First-principles data

Crystal	Symmetry	Case	Theory	Remark	Result
CdSiN2	I-42d	-1.2% (001) biaxial strain	optB88-vdW	-	energy relative to the unstrained cell 2.342 meV/atom; mean in-plane stress, positive in tension -2.607 GPa
YPb2NbO6	C2/m	-	SevenNet-0 (machine-learned potential)	-	bulk modulus 128 GPa
ScAs3S6	R3m	-	TASK	-	hole mass (harmonic mean over directions) 0.935 m_e
SmCu2Ge2	I4/mmm	-	MACE-MPA-0 (machine-learned potential)	not the ground state	volume 18 Å³/atom
HfTi3Mo2Pt2	I4mm	-	MACE-MPA-0 (machine-learned potential)	-	shear modulus (Hill average) 60.24 GPa; Young's modulus (Hill average) 161.9 GPa; highest zone-centre vibration of the computed cell 243.9 cm⁻¹; energy of mixing from Hf2MoPt and Ti2MoPt in the P4/mmm structure 17.48 meV/atom; Poisson's ratio (Hill average) 0.344; longitudinal speed of sound in a polycrystal 4.704 km/s
Ba6MgZnO8	R32	-	PBEsol	-	volume 18 Å³/atom
CuAlI4	I-4	-	N12	doubtful: it relaxed to a cell whose proportions differ from the given one's by over 8%	mean electron effective mass 0.44 m_e
TlScF6	R-3	-	AM05	-	calculated smallest direct gap 4.011 eV